We ran HSE06 hybrid DFT on Al$_3$Ni$_2$Mo (P4/mmm) and found that its density of electronic states g(E) within roughly 0.2 eV on either side of the Fermi level is 0.274 states/eV per atom.